Calculated properties

[LDA] ZrPtS₄ [P3m1, No. 156] (remark: doubtful: the gap is so narrow that the bands may be inverted): hole effective mass (harmonic mean over directions) = 0.771 mₑ
[TPSS] CsHgAs₃O₆ [R3, No. 146], +1% biaxial strain in the (0001) plane: hole effective mass (harmonic mean over directions) = 0.951 mₑ
[LDA] In₄GaP₅ [Imm2, No. 44]: hole effective mass (harmonic mean over directions) = 0.128 mₑ
[r2SCAN] SrAl₂ZrO₆ [P4/mmm, No. 123]: hole effective mass (harmonic mean over directions) = 0.811 mₑ
[PBE] CdZn2In2O6 [R3m]: hole effective mass (harmonic mean over directions) = 1.177 mₑ
[r2SCAN] Cs₂PbZnBr₆ [P4/mmm, No. 123]: hole effective mass (harmonic mean over directions) = 0.232 mₑ
[PBEsol] NaLiMn3O6 [C2] (remark: doubtful: the gap is so narrow that the bands may be inverted): hole effective mass (harmonic mean over directions) = 5.288 mₑ
[r2SCAN] In₅P₃As₂ [Imm2, No. 44]: hole effective mass (harmonic mean over directions) = 0.110 mₑ
[PBEsol] HgZn₃Se₂Te₂ [Pmm2, No. 25] (remark: doubtful: the gap is so narrow that the bands may be inverted): hole effective mass (harmonic mean over directions) = 0.083 mₑ
[LDA] Al2GaBAs4 [P-42m]: hole effective mass (harmonic mean over directions) = 0.185 mₑ
[non-SCC DFTB (tight binding)] hexagonal diamond (C), +1.6% biaxial strain in the (0001) plane, other dimensions held: hole effective mass (harmonic mean over directions) = 0.586 mₑ, ΔE vs. the undeformed cell = 12.10 meV atom⁻¹, mean in-plane stress σ∥ (positive = tensile) = 20.39 GPa [experimental value: unstrained C (diamond, Fd-3m): hole mass = 1.1 m_e (300 K)]
[PBE+rVV10L+U] GeSi₃O₈ [C2, No. 5]: hole effective mass (harmonic mean over directions) = 2.485 mₑ
[PBE] InSc₅N₆ [Cm, No. 8]: hole effective mass (harmonic mean over directions) = 0.423 mₑ
[GFN1-xTB (tight binding)] AlB7N8 [Cmm2], -0.5% uniaxial strain along [100] (remark: doubtful): hole effective mass (harmonic mean over directions) = 1.013 mₑ
[LAK] Zn₅S₃SeTe [Imm2, No. 44], -0.5% biaxial strain in the (001) plane (remark: doubtful): hole effective mass (harmonic mean over directions) = 0.502 mₑ
[rVV10] GeBi3SbTe7 [P3m1]: hole effective mass (harmonic mean over directions) = 0.085 mₑ